Calculated properties

According to r²SCAN+rVV10 with HSE06 band edges, a Sr_In center in ZB InP has a (0/-) acceptor level above the valence band of 0.47 eV and a (0/-) acceptor level below the conduction band of 0.95 eV. According to r²SCAN+U, a V_Mn× center in orthorhombic Ca3Mn2O7 in Cmc2_1, #36 (Mn-rich limit) has a formation energy of 9.52 eV.